Computed values

Gd3 In5 O12 (No. 230); r2SCAN (on a learned potential's structures, which DFT didn't relax again where its forces were small, with any size correction from that potential's own relaxations) (remark: here with no correction for the supercell's size); migration barrier for O by vacancies in all three directions: 0.45 eV
C3 Ce3 Fe1 (No. 176); r²SCAN (remark: the magnetic order is undecided); largest atomic moment: 1.54 μB; magnetisation: 0.39 T; size of the spin polarisation at Fermi level: 30 %; lead of parallel spins over the best other order: 1 meV per magnetic atom
Sn1 Sr1 (No. 63); r2SCAN+rVV10; formation energy: -0.82 eV per atom
Li6 Pd12 U1 (No. 148); r²SCAN; shear modulus: 31 GPa; Young's modulus: 85 GPa
Mo1 N1 O1 Y1 (No. 62), non-spin-polarized; r²SCAN; density: 7.36 g/cm³; cohesive energy: 6.25 eV/atom; states at Fermi level: 0.129 per eV per atom
(221) Hf1 Pd3 surface (No. 221); r²SCAN; work function: 4.31 eV
Au3 Th2 (No. 127); r²SCAN; formation energy: -0.68 eV per atom
Hf1 Si4 Ti1 Zr4 (No. 83); r²SCAN; density: 6.44 g/cm³; energy above competing phases: 14 meV/atom; cohesive energy: 6.15 eV/atom; states at Fermi level: 0.57 per eV per atom